DFT results

At the r2SCAN level, the (101) facet of NiCu<sub>4</sub> (space group #139) (5.0 Å thick) shows a surface formation energy of 2.03 J/m².
At the LDA level, the (100) surface of Rb2NiSb2 (space group Cmcm) (11.0 Å film) (remark: doubtful: it includes the strain energy of another functional's geometry) shows a surface formation energy of 0.30 J/m².
At the HSE06 level, Pb substituting for Ni in gamma′-Ni3Al (space group Pm-3m) (1 in 24) (remark: doubtful: the cell isn't fully relaxed) shows a substitution energy of 2.57 eV.
At the r2SCAN level, Ca<sub>Sn</sub> (site 1 of 2) in FeSn<sub>2</sub> (space group #69) (1 in every 24 substituted) shows a density of states within about 0.4 eV of the Fermi energy of 0.448 states/eV per atom, a spin polarization ratio near the Fermi energy of 0.50 %, a M<sub>tot</sub> per cell of 0.594 μB and a maximum spin magnetic moment on a single atom of 2.625 μB.
According to PBEsol, the (11-20) facet of CrRu<sub>3</sub> (space group #187) (6.7 Å thick) has a surface formation energy of 3.39 J/m².
According to HSEsol, BaZn<sub>2</sub>Ga<sub>6</sub> (space group #123) (remark: doubtful) has a density of states within about 0.4 eV of the Fermi energy of 0.285 states/eV per atom.
At the LDA level, the (001) surface of Au2Al (space group I41/amd) (22.8 Å film) shows a calculated energy band gap of 0.00 eV. As measured, bulk Au2Al (phase not stated) has a band gap of 0 eV (metallic, no gap).
At the r2SCAN level, the (001) facet of TaNbWMo<sub>3</sub> (space group #11) (8.5 Å thick) shows a work function of 4.08 eV.
According to PBEsol, the (110) surface of TiVO4 (space group Pmc21) (10.4 Å film) has a density of states within about 0.2 eV of the Fermi energy of 0.217 states/eV per atom, a spin polarization ratio near the Fermi energy of 93.49 % and a maximum spin magnetic moment on a single atom of 0.839 μB.
According to r2SCAN+D3(BJ), Te substituting for Sb (site 1 of 6) in In5Al3As2Sb6 (space group Pm) (1 in 12) (remark: doubtful: it includes the strain energy of another functional's geometry) has a substitution energy of 0.18 eV.
According to mBEEF, neutral v<sub>Ra</sub> in Ra<sub>2</sub>ZrO<sub>4</sub> (space group #139) (35-atom host supercell) has a M<sub>tot</sub> per cell of 2 μB and a maximum spin magnetic moment on a single atom of 0.212 μB.
According to PET-OMAD-S (machine-learned potential), Y3PtZn3Si2 (space group P-62m) has a lowest q = 0 optical phonon frequency ν<sub>opt</sub> (minus sign if imaginary) of 111.3 cm^-1.
According to PBEsol, neutral v<sub>Mo</sub> in TiNbMo<sub>2</sub>Al<sub>12</sub> (space group #139) (relative to the pure elements, supercell of 32 atoms) has a defect formation enthalpy ΔH<sub>f</sub> of 1.52 eV.
At the r2SCAN level, Sc<sub>2</sub>VRh<sub>5</sub>B<sub>2</sub> (space group #127) shows a unit-cell parameter a of 9.337 angstrom and a unit-cell parameter c of 3.041 angstrom. As measured, it has a = 9.278, c = 3.095 Å (298 K).
According to SevenNet-l3i5 (machine-learned potential), ZnGa<sub>2</sub>Se<sub>2</sub>S<sub>2</sub> (space group #111) has a second-order elastic constant C<sub>44</sub> of 31.41 GPa, a ν<sub>VRH</sub> of 0.273, a longitudinal wave speed c<sub>L</sub> in a polycrystal of 4.193 km/s, a v<sub>t</sub> (polycrystal) of 2.344 km/s and an elastic-constant Debye temperature T<sub>D</sub> of 272.6 K.
At the PBEsol level, BaAlP<sub>2</sub>O<sub>8</sub> (space group #164) shows a density of states within about 0.4 eV of the Fermi energy of 0.501 states/eV per atom, a G<sub>H</sub> of 45.15 GPa, a Young's modulus (Voigt–Reuss–Hill average) of 114.4 GPa, a second-order elastic constant C<sub>11</sub> of 197.7 GPa, a second-order elastic constant C<sub>12</sub> of 87.33 GPa and a second-order elastic constant C<sub>13</sub> of 39.40 GPa.
According to PET-MAD-S 1.6 (machine-learned potential), neutral v<sub>Ga</sub> in Sc<sub>8</sub>AgGa<sub>2</sub> (space group #12) (relative to the pure elements, supercell of 33 atoms) has a defect formation enthalpy ΔH<sub>f</sub> of 1.96 eV.
At the HSE06 level, the (11-20) facet of β-SrCN<sub>2</sub> (7.9 Å thick) shows a calculated lowest direct band-gap energy E<sub>dir</sub> of 3.774 eV.
According to r2SCAN, Mg substituting for V in ZnV2O4 (space group I41/amd) (1 in 8) (remark: doubtful: it includes the strain energy of another functional's geometry) has a substitution energy of -0.74 eV.
At the PBEsol level, the (110) facet of Pt<sub>8</sub>Sb (space group #139) (11.9 Å thick) shows a work function of 5.65 eV.
According to PBEsol+D3(BJ), Li substituting for Ga in AgGaTe2 (space group I-42d) (1 in 8) (remark: doubtful: it includes the strain energy of another functional's geometry) has a substitution energy of 0.20 eV.
According to HSE06, the (010) facet of Ge<sub>3</sub>Si (space group #26) (20.6 Å layer with hydrogen surface passivation) has an IP of 4.51 eV.
At the r2SCAN level, Au<sub>3</sub>Ag<sub>2</sub>In<sub>4</sub> (space group #156) (remark: doubtful) shows a density of states within about 0.2 eV of the Fermi energy of 0.333 states/eV per atom.
According to PET-OMat-S (machine-learned potential), Pd<sub>5</sub>Sn (space group #12) (remark: without LO-TO splitting) has a highest optical phonon frequency at Γ of 198 cm^-1.
At the r2SCAN level, Na<sub>Mg</sub> (site 1 of 2) in Mg<sub>2</sub>SiO<sub>4</sub> (space group #164) (1 in every 12 substituted) shows a substitution energy of 4.64 eV.
At the PBEsol level, the (100) surface of CaPdAuAg (space group I-4m2) (8.3 Å film) shows a surface formation energy of 1.01 J/m².
At the MACE-MPA-0 (machine-learned potential) level, S<sub>C</sub> (site 2 of 2) in TiMoC (space group #160) (1 in every 8 substituted) shows a substitution energy of 0.75 eV.
According to LDA, YFeC (space group P42/mmc) has a density of states within about 0.4 eV of the Fermi energy of 0.808 states/eV per atom, a spin polarization ratio near the Fermi energy of -42.03 % and a maximum spin magnetic moment on a single atom of 1.451 μB.
According to LDA, Ru<sub>2</sub>IrCo<sub>2</sub> (space group #160) (remark: doubtful: it includes the strain energy of another functional's geometry) has a formation energy of 0.14 eV/atom.
At the HSE06 level, an atomically thin sheet of Bi<sub>2</sub>SSeI<sub>2</sub> shows a calculated max. energy gap near E<sub>F</sub> of 2.245 eV and a calculated highest occupied to lowest unoccupied eigenvalue gap of 2.245 eV.
According to HSE06, Ba3Pb5 (space group Cmcm) has a calculated energy band gap of 0.00 eV.
At the PBEsol level, Mg<sub>4</sub>SnSb (space group #123) shows a formation energy of -0.21 eV/atom.